DFT results

r2SCAN predicts that erbium-doped ZrO2 in the polar Pca2_1 phase, Er on 6.25% of cation sites with compensating V_O on 1.56% of O sites (film constrained in plane to the (001) net of the polar phase, biaxially strained by -2%, own lowest-energy orientation, alloy modeled by one Zr30Er2O63 SQS) (remark: not checked against measurements) has a shortest pseudocubic lattice parameter of 4.985 angstrom, an intermediate pseudocubic lattice constant of 5.189 angstrom and a longest pseudocubic lattice constant of 5.318 angstrom. LDA gives orthorhombic antipolar Hf0.5Zr0.5O2 (space group No. 61, Pbca) containing lutetium on 6.25% of its cation sites and charge-balancing oxygen vacancies on 1.56% of its O sites (film constrained in plane to the (001) net of the polar phase, biaxially strained by 0%, own lowest-energy orientation, alloy modeled by one Hf15Zr15Lu2O63 SQS) (remark: not checked against measurements) a shortest pseudocubic lattice parameter of 5.007 angstrom, an intermediate pseudocubic lattice constant of 5.027 angstrom and a longest pseudocubic lattice constant of 5.201 angstrom. r²SCAN+rVV10 gives antipolar orthorhombic Hf0.5Zr0.5O2 (space group Pbca) with substitutional silicon at 3.12% of cation sites and charge-uncompensated vacancies at 3.12% of O sites (stress-free, Zr16Hf15SiO62 SQS supercell, one configuration) (remark: not checked against measurements; an electronic state is unsure) a shortest pseudocubic lattice parameter of 5.009 angstrom, an intermediate pseudocubic lattice constant of 5.036 angstrom and a longest pseudocubic lattice constant of 5.244 angstrom. r2SCAN gives Ca,W co-doped antipolar orthorhombic Pbca ZrO2 with 3.12% Ca and 3.12% W on the cation sites (stress-free, Zr30CaWO64 SQS supercell, one configuration) (remark: not checked against measurements) a shortest pseudocubic lattice parameter of 5.048 angstrom, an intermediate pseudocubic lattice constant of 5.103 angstrom and a longest pseudocubic lattice constant of 5.268 angstrom. r2SCAN predicts that oxygen-deficient antipolar Pbca HfO2 with cation fractions of 12.5% Y and 6.25% Ti compensated by vacancies at 3.12% of the oxygen positions (stress-free, Hf26Y4Ti2O62 SQS supercell, one configuration) (remark: not checked against measurements) has a shortest pseudocubic lattice parameter of 5.044 angstrom, an intermediate pseudocubic lattice constant of 5.110 angstrom and a longest pseudocubic lattice constant of 5.242 angstrom. LDA gives Si/Ce co-substituted Hf0.5Zr0.5O2 (monoclinic, P21/c) with cation fractions of 6.25% and 6.25%, respectively (stress-free, Hf14Zr14Si2Ce2O64 SQS supercell, one configuration) (remark: not checked against measurements; the monoclinic phase is strongly distorted) a shortest pseudocubic lattice parameter of 5.085 angstrom, an intermediate pseudocubic lattice constant of 5.100 angstrom and a longest pseudocubic lattice constant of 5.312 angstrom. LDA predicts that Ga,P co-doped antipolar orthorhombic Pbca HfO2 with 9.38% Ga and 9.38% P on the cation sites (stress-free, Hf26Ga3P3O64 SQS supercell, one configuration) (remark: not checked against measurements) has a shortest pseudocubic lattice parameter of 4.910 angstrom, an intermediate pseudocubic lattice constant of 5.044 angstrom and a longest pseudocubic lattice constant of 5.142 angstrom. r2SCAN gives strontium-doped Hf0.5Zr0.5O2 in the polar Pca2_1 phase, Sr on 6.25% of cation sites with compensating V_O on 3.12% of O sites (film constrained in plane to the (111) net of the polar phase, biaxially strained by +2%, own lowest-energy orientation, alloy modeled by one Hf15Zr15Sr2O62 SQS) (remark: not checked against measurements; the best-oriented polar phase is strongly distorted) a shortest pseudocubic lattice parameter of 5.123 angstrom, an intermediate pseudocubic lattice constant of 5.151 angstrom and a longest pseudocubic lattice constant of 5.282 angstrom. r2SCAN gives monoclinic (P21/c) HfO2 with Ba on 6.25% of the cation sites and compensating vacancies on 3.12% of the O sites (clamped to the polar phase's (111) plane at 0% biaxial strain, in its own lowest orientation, one quasi-random Hf30Ba2O62 cell) (remark: not checked against measurements; the monoclinic phase is strongly distorted) a shortest pseudocubic lattice parameter of 5.089 angstrom, an intermediate pseudocubic lattice constant of 5.198 angstrom and a longest pseudocubic lattice constant of 5.419 angstrom. LDA predicts that antipolar orthorhombic (Pbca) ZrO2 with Sc on 12.5% of the cation sites and compensating vacancies on 3.12% of the O sites (clamped to the polar phase's (001) plane at 0% biaxial strain, in its own lowest orientation, one quasi-random Zr28Sc4O62 cell) (remark: not checked against measurements) has a shortest pseudocubic lattice parameter of 5.025 angstrom, an intermediate pseudocubic lattice constant of 5.051 angstrom and a longest pseudocubic lattice constant of 5.148 angstrom. r²SCAN+rVV10 gives tetragonal (P42/nmc) Hf0.5Zr0.5O2 with Ca on 3.12% of the cation sites and Ta on 6.25% of the cation sites (stress-free, one quasi-random Zr15Hf14Ta2CaO64 cell) (remark: not checked against measurements; the tetragonal cell is distorted, and is tetragonal only on average) a shortest pseudocubic lattice parameter of 5.088 angstrom, an intermediate pseudocubic lattice constant of 5.094 angstrom and a longest pseudocubic lattice constant of 5.160 angstrom. LDA predicts that Si,Ce co-doped antipolar orthorhombic Pbca Hf0.5Zr0.5O2 with 3.12% Si and 3.12% Ce on the cation sites (stress-free, Hf15Zr15SiCeO64 SQS supercell, one configuration) (remark: not checked against measurements) has a shortest pseudocubic lattice parameter of 4.972 angstrom, an intermediate pseudocubic lattice constant of 5.026 angstrom and a longest pseudocubic lattice constant of 5.186 angstrom. r2SCAN gives orthorhombic antipolar ZrO2 (space group No. 61, Pbca) containing neodymium on 6.25% of its cation sites and charge-balancing oxygen vacancies on 1.56% of its O sites (film constrained in plane to the (111) net of the polar phase, biaxially strained by -2%, own lowest-energy orientation, alloy modeled by one Zr30Nd2O63 SQS) (remark: not checked against measurements) a shortest pseudocubic lattice parameter of 5.037 angstrom, an intermediate pseudocubic lattice constant of 5.098 angstrom and a longest pseudocubic lattice constant of 5.258 angstrom. r2SCAN gives antipolar orthorhombic (Pbca) ZrO2 with C on 1.56% of the anion sites and compensating vacancies on 1.56% of the O sites (stress-free, Zr32CO62 cell) (remark: not checked against measurements) a shortest pseudocubic lattice parameter of 5.053 angstrom, an intermediate pseudocubic lattice constant of 5.121 angstrom and a longest pseudocubic lattice constant of 5.271 angstrom. PBEsol predicts that tetragonal (P42/nmc) HfO2 with La on 6.25% of the cation sites and P on 6.25% of the cation sites (stress-free, one quasi-random Hf28La2P2O64 cell) (remark: not checked against measurements; the tetragonal cell is distorted, and is tetragonal only on average) has a shortest pseudocubic lattice parameter of 5.084 angstrom, an intermediate pseudocubic lattice constant of 5.109 angstrom and a longest pseudocubic lattice constant of 5.190 angstrom. r²SCAN+rVV10 gives antipolar orthorhombic (Pbca) HfO2 with Be on 3.12% of the cation sites and compensating vacancies on 1.56% of the O sites (clamped to the polar phase's (111) plane at 0% biaxial strain, in its own lowest orientation, one quasi-random Hf31BeO63 cell) (remark: not checked against measurements) a shortest pseudocubic lattice parameter of 5.012 angstrom, an intermediate pseudocubic lattice constant of 5.034 angstrom and a longest pseudocubic lattice constant of 5.225 angstrom.